When the initial uptake of MoCl5 after the inhibitor acetylacetone (enol) (100 Pa; a full layer wherever it stays) on bare W(110) versus amorphous Si3N4 with 4.3 NH2 and 4.3 NH per nm² (precursor at 10 Pa) is calculated with transition-state theory on r2SCAN+rVV10 (no better than guessing on published processes) (remark: this method missed its lab check on sticking probabilities; first steps on ideal surfaces, not a film's selectivity; one patch of a glass that a learned potential made; the limits are for a further step that takes 1 s or no time; the slab has a lower form; this approach missed its lab check on selectivity; uptake on Si3N4 may be too high; uptake on W(110) is rough), the log10 uptake-rate ratio, W(110) over Si$_3$N$_4$, at 400 °C (lower bound) is -3.7, the log10 uptake-rate ratio, W(110) over Si$_3$N$_4$, at 550 °C (lower bound) is 15.9, the upper end of the range of log10(rate on W(110) / rate on Si$_3$N$_4$) for uptake at 400 °C is 0.1 and the upper end of the range of log10(rate on W(110) / rate on Si$_3$N$_4$) for uptake at 550 °C is 35.8.